Q: What does GGA-PBE give for the (10-10) facet of lithium-intercalated graphite (LiC6) (7.5 Å slab)?
A: The surface energy is 3.64 J/m².

Task: estimate the GLLB-SC result for InGaP2 [P3m1].
Answer: calculated band gap 1.16 eV
Experiment gives InGaP2 (phase not stated) a band gap of 1.8 eV.

Task: estimate the WC result for Br substituting for Cl (next to 2 Li and 4 Na) in Na4Li2MnCl8 [I4/mmm] (1 in 16).
Answer: net spin moment of the cell 10 μB and largest spin moment on one atom 4.369 μB

Task: estimate the MS2 result for Si7Ge [R3] (remark: doubtful: it includes the strain energy of another functional's geometry).
Answer: energy of formation 0.18 eV per atom